According to r2SCAN, trigonal Ba₂RhZn₆ in P-3m1, trigonal has a real part of the dielectric constant at a wavelength of 633 nm of -5.4 and an ε_2 at 633 nm of 13. According to r2SCAN+rVV10, trigonal CdBiSb in P3m1, trigonal has an E_form of 0.07 eV/atom. At the r2SCAN level, triclinic La₅C₂Cl₉ in P-1, triclinic shows a B_0 of 38 GPa. According to r2SCAN+rVV10, rhombohedral RbK₂Au₃As₂ in R-3m, rhombohedral has an electron density-of-states effective mass of 0.29 m_e, an effective density of states in the conduction band at 300 K of 4e+18 per cm³, an energy separation to the next conduction band of 0.73 eV, an effective hole mass of 0.55 m_e, a hole density-of-states effective mass of 1.1 m_e and an effective density of states in the valence band at 300 K of 3.1e+19 per cm³. According to r2SCAN, orthorhombic Mg₆PtSn₂ in Immm, orthorhombic has an unscreened Drude plasma energy of 4.04 eV, a lowest unscreened intraband plasma energy over electric-field directions of 3.85 eV, a lowest plasmon frequency of 12.10 eV, a plasmonic figure of merit −ε′/ε″ at 633 nm of 0.36, a solar-weighted absorptance of an optically thick sample of 43 % and a visible transmittance T_vis at a film thickness of 10 nm of 39 %. According to r2SCAN, orthorhombic Hf₃GeP₂ in Immm, orthorhombic has a shortest Hf–P distance of 2.60 Å and a shortest Hf–Ge distance of 2.64 Å. At the r2SCAN+rVV10 level, orthorhombic Ba₃GeSe₅ in Pnma, orthorhombic shows an effective hole mass parallel to a of 0.46 m_e, a hole effective mass along c of 2.3 m_e and an effective hole mass parallel to b of 4.8 m_e. At the r2SCAN+rVV10 level, cubic CaPdBi in F-43m, cubic shows an optical reflectivity R at 450 nm of 38 %, an optical reflectivity R at 550 nm of 24 %, an optical reflectivity R at 633 nm of 11 % and an optical reflectivity R at 650 nm of 10 %. At the r2SCAN level, monoclinic Hf₂Rh₂BiAs in Pm, monoclinic shows a volume of 20.0 Å³ per atom. According to r2SCAN+U, triclinic Cs₂Cu₃NiF₁₀ in P-1, triclinic has an energy above hull (E_hull) of 0.0 meV/atom and a crystal density of 4.76 g cm⁻³. According to r2SCAN, Ba6MgSi2 in Immm has a largest spin magnetic moment in an atom-centered sphere of 0.15 μB. According to r2SCAN, orthorhombic Y₂NiPt in Pmc2₁, orthorhombic has an optical absorption per unit volume of a small spherical particle in water between 400 and 700 nm of 19 μm²/μm³ and an optical absorption per unit volume of a small spherical particle in water between 700 and 1350 nm of 5.4 μm²/μm³. At the r2SCAN level, hexagonal dihafnium silicide in P6₃/mmc, hexagonal shows a CIELAB lightness L* of 78, a redness (a*) of 0.00, a CIE b* of 1 and a C*_ab of 1. According to r2SCAN, tetragonal Ag₂NiVS₄ in P-42m, tetragonal has a rate of change of the band gap with pressure of -58.2 meV/GPa, a computed V(dE_g/dV) of 1.81 eV, a computed dE_g^dir/d ln V of 1.64 eV, a d ln M/d ln V of 0.62 and a B of 31.1 GPa. According to r2SCAN, tetragonal Mg₄In₄Ga in I4/mmm, tetragonal has a n(In 5s) per atom summed over filled states of 1.4, an E_F-referenced center of mass of the occupied In 5s partial DOS of -5.18 eV, a n(In 5p) per atom summed over filled states of 2.5, an E_F-referenced center of mass of the occupied In 5p partial DOS of -3.23 eV, a n(Ga 4s) per atom summed over filled states of 1.5 and an E_F-referenced center of mass of the occupied Ga 4s partial DOS of -5.65 eV. According to r2SCAN, rhombohedral Na₄InRh₃O₈ in R-3m, rhombohedral has an electron density-of-states effective mass of 2.0 m_e, an effective density of states in the conduction band at 300 K of 7.2e+19 per cm³, an energy separation to the next conduction band of 0.19 eV, an effective hole mass of 3.4 m_e, a hole density-of-states effective mass of 6.6 m_e and an effective density of states in the valence band at 300 K of 4.3e+20 per cm³.